Computed values

- AgCd2InS4 (Cm, monoclinic): HSEsol volume 24.3 Å³ per atom
- Na2W4O13 (Cm): r2SCAN+rVV10 ΔHf -2.32 eV per atom; vs experimental value: Na2W4O13 (P-1): formation enthalpy -4146 kJ/mol
- MnNb2TeS3 (Cc, monoclinic): r2SCAN+rVV10 maximum magnetic moment on an individual atom 4.11 μB, volume magnetization μ0M 0.00 T, energetic preference for ferromagnetism over the lowest-lying alternative ordering -19.4 meV per magnetic atom
- Cs2TiVCl6 (P-3m1, trigonal): r2SCAN+U theoretical density 3.32 g/cm^3, energy relative to competing phases 12 meV per atom
- SnI2F2 (I4/mmm): r2SCAN+rVV10 net spin moment 0.00 μB/atom
- NpCoB4 (Pbam, orthorhombic): PBEsol theoretical density 10.29 g/cm^3, DOS at EF 0.51 per eV per atom
- perovskite rubidium trifluoromanganate (Pm-3m, cubic): r2SCAN net spin moment 0.00 μB/atom
- ThClF3 (P-6m2, hexagonal): HSE06 calculated band gap Eg 5.95 eV
- Tl4Ca3Mn2S7 (P-3m1, trigonal): r2SCAN theoretical density 5.33 g/cm^3, energy relative to competing phases 46 meV per atom, cohesive energy 3.93 eV per atom
- La4Ni7Sn8 (P-42m, tetragonal): r2SCAN theoretical density 7.88 g/cm^3, energy relative to competing phases 23 meV per atom, cohesive energy 4.50 eV per atom, DOS at EF 0.59 per eV per atom
- Cs2TaTe3 (Imm2): PBE theoretical density 5.54 g/cm^3, energy relative to competing phases 8 meV per atom, cohesive energy 3.51 eV per atom
- YPb (Cmcm, orthorhombic): derived from the RPA on formation and cohesion (on PBEsol's orbitals) RPA formation energy of the compound per Pb atom -1.28 eV